| formula | symmetry | case | functional | remark | result |
|---|---|---|---|---|---|
| tetragonal Ba-Ca-Mg-Au compound BaCaMgAu2 | I-4m2 | Mg-site Cd (CdMg), 1/5 substitution | r2SCAN meta-GGA | - | a-axis lattice constant 4.607 angstrom; unit cell dimension c 13.20 angstrom; average nearest-neighbor distance at the 8-coordinate dopant site 3.137 angstrom; ΔV/V (per-atom volumes) -0.118 % |
| monoclinic CdZn5S5Se | Cm | neutral interstitial S (S_{i}), 36-atom simulation cell, with respect to the elemental phases | AM05 | doubtful: it includes the strain energy of another functional's geometry | formation energy 1.54 eV |
| tetragonal TlHF2(100) surface | I4/mcm | 5.9 Å thin film | DFT (PBEsol) | - | surface energy 0.15 J m-2 |
| orthorhombic BaHOI | Pnma | Ba-site Y (YBa), 1/8 substitution | SOGGA | - | total magnetization of the cell 0.928 μ_B |
| tetragonal BeCu2SnS4 (beryllium copper tin sulfide) | I-42m | - | DFT (PBEsol) | - | theoretical HOMO-LUMO gap 0.000 eV |
| monoclinic TiMo3S2Te6 | Pm | Mo-site Fe (FeMo) (next to 2 S and 4 Te), 1/6 substitution | rVV10 | - | a-axis lattice constant 6.148 angstrom; cell parameter along the b axis 3.540 angstrom; unit cell dimension c 13.85 angstrom; average nearest-neighbor distance at the 6-coordinate dopant site 2.600 angstrom; ΔV/V (per-atom volumes) -0.217 % |
| monoclinic Mg6SeSTe4 | Cm | - | r2SCAN meta-GGA | - | average volume per atom 30.2 Å^3/atom |
| monoclinic Sc3GaN4 (scandium gallium nitride) | C2/m | neutral N vacancy defect (VN) (next to 2 Ga and 4 Sc), 32 atoms/cell | r2SCAN meta-GGA | - | average outward movement of the atoms coordinating the defect site 0.068 angstrom; largest displacement of a host atom 0.097 angstrom |
| Rh2Co5Ni | R3m | - | SevenNet-0 (machine-learned potential) | - | frequency of the lowest Γ-point optical mode (negative values denote imaginary frequencies) 46.39 cm⁻¹ |
| SrSbO2Cl | Cmcm | - | SevenNet-0+D3(BJ) (machine-learned potential) | - | modulus of rigidity (Hill average) 28.83 GPa; Hill-averaged Young's modulus 74.40 GPa; Poisson's ratio (Voigt–Reuss–Hill average) 0.290; longitudinal sound velocity v_l (polycrystalline) 4.462 km/s; transverse elastic wave velocity in the polycrystal 2.426 km/s; Debye temperature from elastic wave velocities 303.2 K |
| CuClI | C2/m | sheet, 1 layer | r2SCAN+D3(BJ) | - | formation energy -0.47 eV atom⁻¹ |
| triclinic Pb6TeSe3Br4 | P1 | - | DFT (PBEsol) | - | theoretical E_gap 0.97 eV |
| rhombohedral TiSe2 (titanium selenide) | R-3m | - | r2SCAN+D3(BJ) | - | electronic density of states near the Fermi level (within about 0.2 eV) 0.220 states/eV per atom; average electron speed at the Fermi level 3.566 10⁵ m/s |
| monoclinic ZrBrCl | P2_1/m | - | r2SCAN+D3(BJ)-ATM | - | average volume per atom 24.2 Å^3/atom |
| orthorhombic Co-Pt compound CoPt3 | Pmmm | Pt-site Zn (ZnPt) (next to 4 Co and 8 Pt), dopant: Zn, 16.7% | PBEsol+DMFT | - | highest long-lived on-site d-electron moment in the paramagnetic (PM) phase 1.453 μ_B; maximum equal-time d-shell moment 1.847 μ_B |
| cubic La-Ni-Bi compound LaNiBi(110) surface | F-43m | 9.4 Å thin film | r2SCAN meta-GGA | - | theoretical E_gap 0.48 eV |
| rubidium beryllium chloride RbBeCl₃ | C2/m | K dopant on a Rb site, 1 in every 6 substituted | HISS | - | theoretical maximum gap around the Fermi energy 7.675 eV; theoretical HOMO-LUMO gap 7.675 eV |
| trigonal Pd-Ni compound PdNi5(10-10) surface | P-3m1 | 6.6 Å thin film | DFT (PBEsol) | - | electronic density of states near the Fermi level (within about 0.2 eV) 1.701 states/eV per atom; spin polarisation near the Fermi level -77.44 %; max. atomic spin moment m_s 0.851 μ_B |
| Rh3NiZn4 | P4/mmm | Ir substituting for Rh (8-fold site), 1 in 12 | PET-MAD-S 1.6 (machine-learned potential) | - | substitution energy E_sub 0.55 eV |
| tetragonal SnCr2Te4 (tin chromium telluride) | I4_1/amd | neutral Te antisite on the Cr site (TeCr), 28 atoms/cell | r2SCAN meta-GGA | - | average outward movement of the atoms coordinating the defect site 0.239 angstrom; largest displacement of a host atom 0.838 angstrom |
| monoclinic TiTa2Se4 (titanium tantalum selenide) | C2/m | (110) surface plane, 13.1 Å thin film | PBEsol+DMFT | - | highest long-lived on-site d-electron moment in the paramagnetic (PM) phase 1.226 μ_B; maximum equal-time d-shell moment 1.871 μ_B; quasiparticle mass renormalization 2.017 |
| trigonal Ga8TeSe4S3 | P3m1 | - | PBEsol+D3(BJ) | - | theoretical maximum gap around the Fermi energy 0.268 eV; theoretical HOMO-LUMO gap 0.268 eV |
| rhombohedral Co-Cu compound CoCu4(0001) surface | R-3m | 10.3 Å thin film | DFT (PBEsol) | - | surface energy 1.61 J m-2 |
| PtCoO2 | R-3m | Cd substituting for Co, 1 in 7 | r2SCAN+rVV10 | - | substitution energy E_sub 2.82 eV |
| cubic BaFeO3 | Pm-3m | Ga substituting for Fe, 1 in 7 | r2SCAN meta-GGA | - | electronic density of states near the Fermi level (within about 0.4 eV) 0.198 states/eV per atom; spin polarisation near the Fermi level 3.46 %; total magnetization of the cell 23.02 μ_B; max. atomic spin moment m_s 3.146 μ_B |
| isokite (CaMgPO4F) | - | neutral Ca vacancy defect (VCa), 32 atoms/cell | mBJ | - | total magnetization of the cell 2 μ_B; max. atomic spin moment m_s 0.464 μ_B |
| TaGe2 | P3212 | neutral Ge vacancy, 27-atom cell | optB88-vdW | - | electronic density of states near the Fermi level (within about 0.4 eV) 0.341 states/eV per atom |
| monoclinic ScIn2AlN4 (scandium indium aluminum nitride) | Pm | - | DFT (PBEsol) | - | theoretical E_gap 1.20 eV |
| hexagonal Mo2P3 (molybdenum phosphide) | P-6m2 | neutral P vacancy defect (VP) (4-fold site), phosphorus-rich, 35 atoms/cell | DFT (PBEsol) | - | formation energy 3.13 eV |
| orthorhombic Ba-Ca-Mg compound Ba3CaMg | Cmcm | neutral Ca antisite on the Ba site (CaBa) (4-fold site), 30-atom simulation cell, with respect to the elemental phases | SevenNet-0 (machine-learned potential) | - | formation energy -0.08 eV |
| hexagonal Ba-Pt-Zn compound BaPtZn(11-20) surface | P-6m2 | 4.4 Å thin film | HSE06 hybrid DFT | - | theoretical E_gap 0.00 eV |
| RuRh2Pt | I-4m2 | (100) surface, 7.6 Å film | r2SCAN meta-GGA | - | surface energy 2.72 J m-2 |